First-principles data

Zn2Sn3O8 (C2/m), at 4.5 GPa
functional: DFT (PBEsol)
remark: doubtful
hole conductivity effective mass (directional harmonic mean): 2.474 m_e

ordered Ge0.75Si0.25O2 (R-3), +2.4% biaxial strain parallel to (0001)
functional: r2SCAN+D3(BJ)
hole conductivity effective mass (directional harmonic mean): 0.794 m_e

AgH4InO4 (P2/m)
functional: PBE+D3(BJ)
remark: doubtful
hole conductivity effective mass (directional harmonic mean): 2.783 m_e

MgB2TiO6 (R-3)
functional: DFT-LDA
remark: doubtful
hole conductivity effective mass (directional harmonic mean): 1.669 m_e

ζ-diniobium pentoxide
functional: mBJ
hole conductivity effective mass (directional harmonic mean): 5.046 m_e

rhombohedral Ba2BiTaO6
functional: DFT (r2SCAN)
remark: doubtful
hole conductivity effective mass (directional harmonic mean): 0.411 m_e

CdMnTe2 (Cm), [100] axis strained uniaxially by -1.5%
functional: DFT (PBEsol)
hole conductivity effective mass (directional harmonic mean): 0.484 m_e
maximum site-projected spin moment: 3.998 μB
E_strained − E_unstrained: 0.813 meV atom⁻¹
uniaxial stress (+ tensile, − compressive): -0.515 GPa

Zn3S2Se (Cm)
functional: DFT (r2SCAN)
hole conductivity effective mass (directional harmonic mean): 0.442 m_e

ordered PbZr0.5Hf0.5O3 (P4/mmm)
functional: DFT (PBEsol)
remark: doubtful
hole conductivity effective mass (directional harmonic mean): 1.613 m_e

ScCu3In2O6 (C2/m), +1.5% [010] uniaxial strain, lateral dimensions fixed
functional: DFT (PBEsol)
remark: doubtful
hole conductivity effective mass (directional harmonic mean): 3.236 m_e

ZrSiC2 (P63mc)
functional: DFT (PBE)
hole conductivity effective mass (directional harmonic mean): 0.235 m_e

ordered Sc0.75Al0.25N (Pm), [100] axis strained uniaxially by +1%
functional: DFT (PBE)
hole conductivity effective mass (directional harmonic mean): 0.428 m_e
E_strained − E_unstrained: 0.468 meV atom⁻¹
uniaxial stress (+ tensile, − compressive): 1.276 GPa

thortveitite (scandium pyrosilicate)
functional: SCAN
hole conductivity effective mass (directional harmonic mean): 3.037 m_e

Mg3In2GeO8 (Cm)
functional: DFT-LDA
remark: doubtful
hole conductivity effective mass (directional harmonic mean): 4.157 m_e

ScBiO4 (I-4)
functional: DFT (PBEsol)
remark: doubtful
hole conductivity effective mass (directional harmonic mean): 7.403 m_e

K2Li8NbVO10 (P1)
functional: DFT (r2SCAN)
remark: doubtful
hole conductivity effective mass (directional harmonic mean): 2.679 m_e